Computed values

Within PBEsol, substitutional nitrogen on the oxygen site (N_O) in cubic magnesia (Fm-3m) (charge state +1, 2 unpaired electrons) (remark: sensitive to a small gap between the defect's levels) is found to have a radial force constant kr between N and each of its 6 nearest Mg neighbours of 2.4 eV/Å².